Calculated properties

| Crystal | System | Method | Remark | (+1/0) charge transition level above the VBM of In₀.₅Ga₀.₅As [eV] |
|---|---|---|---|---|
| As dangling bond with one As, one Ga and one In back-bond near the Al₂O₃/As-terminated In₀.₅Ga₀.₅As(001) interface | 1.3 Å inside In₀.₅Ga₀.₅As from interface 2, where its bottom As-terminated (001) surface meets Al₂O₃ | HSE06 hybrid DFT | one site in one model; a metastable level; the defect moves or rebonds away from this site; this method failed its lab check on Si and SiC | 0.00 |